[r²SCAN+rVV10] Li2 O11 V4 (space group C2/m): E_form = -2.51 eV atom⁻¹
[r2SCAN meta-GGA] CsNaBa2U2O9 (space group P-3m1): average volume per atom = 16.6 Å3/atom
[the filling of voids (a learned potential's choice of filling)] Ag1 Cu1 O2 (space group C2/m), element: Li: lithium atoms accommodated per host formula unit = 1
[r2SCAN meta-GGA] Li1 N2 Nb3 O2 (space group P63/mmc): magnetic moment per atom = 0.00 μ_B/atom
[r2SCAN meta-GGA] C3 Cr1 Ti2 (space group P-3m1): maximum on-site magnetic moment = 1.59 Bohr magnetons, spontaneous magnetization = 0.00 T, spin polarization ratio at the Fermi energy (absolute value) = 0.0 %, energetic preference for ferromagnetism over the lowest-lying alternative ordering = -6 meV per magnetic atom
[r2SCAN meta-GGA] Al2 C2 Gd3 N2 (space group R-3m): average volume per atom = 14.1 Å3/atom
[HSE06 hybrid DFT] Br4 I2 Pd1 Se2 (space group P-1): calculated energy band gap = 1.89 eV
[HSE06 hybrid DFT] TlV2S4 (space group Imm2): calculated energy band gap = 0.79 eV
[r²SCAN+U] Li4CoMn3O8 (space group C2/m): splitting (bipolar) = 0.00 eV
[HSE06 hybrid DFT] SrLa2H8 (space group Immm): calculated Eg (direct) = 2.92 eV, density = 4.64 g/cm^3, energy above the convex hull of competing phases = -6 meV per atom
[r2SCAN meta-GGA] WFeB (space group Pnma), no spin: average volume per atom = 10.2 Å3/atom
[GGA-PBE] Ba1 Br6 Ca2 (space group P-31m): average volume per atom = 42.1 Å3/atom
[r2SCAN meta-GGA] colquiriite-type LiCaCoF6, element: Li: energy above hull after full Li removal = 6 meV per atom
[GGA-PBE] Ag1 Cs1 S1 (space group Cmcm): magnetic moment per atom = 0.00 μ_B/atom
[r²SCAN+rVV10] Au1 Te2 Y1 (space group P-3m1): average volume per atom = 27.7 Å3/atom
[r2SCAN meta-GGA] Na2Ga4O7 (space group P-3): E_form = -2.02 eV atom⁻¹